DFT results

| formula | space group | case | method | remark | result |
|---|---|---|---|---|---|
| Ni12AlAs3 | P4/mmm | - | GGA-PBEsol | - | heat of formation -0.28 eV atom⁻¹ |
| SrAl2S4 | I422 | - | HSE | - | atomic volume 23.6 Å^3/atom |
| Ba2InSbP | P21/m | at 0.5 GPa | DFT-LDA | - | electronic density of states near the Fermi level (within about 0.2 eV) 0.443 states/eV per atom |
| InAl$_5$P$_2$Bi$_4$ | Cm | - | r²SCAN | - | average distance from the Bi site to its 4 nearest neighbors 2.738 Å |
| Ba$_2$GaNbO$_6$ | P4/mmm | -2.4% [100] uniaxial strain, lateral dimensions fixed | GGA-PBEsol | doubtful | effective mass of electrons 0.41 mₑ |
| V$_2$Pd$_3$ | I4/mmm | +1.5% strain applied along the [110] axis | GGA-PBEsol | - | calculated band-gap energy 0.00 eV |
| VAu | P4/mmm | +1.5% uniaxial strain along [001] | r²SCAN | - | Fermi velocity averaged over the Fermi surface 3.553 10⁵ m/s; E$_{strain}$ 0.683 meV/atom |
| In$_4$BiS$_3$ | I4/mmm | - | HSE | doubtful: it includes the strain energy of another functional's geometry | heat of formation -0.30 eV atom⁻¹ |
| Mn2V3Pt2Ni3 | P4/mmm | - | PET-OMat-S (machine-learned potential) | - | atomic volume 12.9 Å^3/atom |
| Ni$_5$GaP | P4/mmm | - | MACE-MPA-0 (machine-learned potential) | - | bulk modulus B 178 GPa |
| Rb2MgGeS4 | I-42m | - | TASK | - | reciprocal of the direction-averaged inverse hole effective mass 0.977 mₑ |
| TaWFe$_4$ | P$\bar{3}$m1 | - | r²SCAN | - | magnetization M 1.58 Bohr magnetons per atom |